Computed values

yttrium orthoaluminate in Imma
functional: PBE
calculated largest gap near EF: 4.437 eV
calculated highest occupied to lowest unoccupied eigenvalue gap: 4.437 eV

ordered Ga0.25Sc0.75N in Cm
functional: PBE
cell volume per atom: 13.2 Å³ per atom